When the neutral V(Na) defect (site 2 of 6) in Na6SnWO8 [P2, No. 3] (32-atom cell) is calculated with DFT (LDA), the net spin magnetisation per cell is 1 Bohr magnetons and the highest spin magnetic moment among all atomic sites is 0.223 Bohr magnetons.

We ran DFT-PBEsol on the (001) surface of rock-salt MnO [Fm-3m] (8.7 Å film) (remark: not the ground state) and found that its surface formation energy is 0.6 J/m^2.